Calculated properties

HSE06 hybrid DFT run on near-interface N_O in a-SiO₂/a-InGaZnO₄ (model 2), 1.5 Å into the amorphous InGaZnO4 from interface 1 (remark: one site in one model; the glass itself may hold the carrier; includes a wider rearrangement of the stack; an unsure charge correction; this method missed its lab check) finished: E(+5/+1) − E_V, with E_V of amorphous InGaZnO₄ = 1.95 eV
TASK run on Sn_Ga-H complex near the a-HfO₂/a-InGaZnO₄ interface, 1.2 Å into the amorphous InGaZnO4 from interface 1 (remark: one site in one model; one charge is only metastable; the glass itself may hold the carrier; includes a wider rearrangement of the stack; an unsure charge correction; the same calculation in HSE06 missed its lab check) finished: E(+2/0) − E_V, with E_V of amorphous InGaZnO₄ = 2.69 eV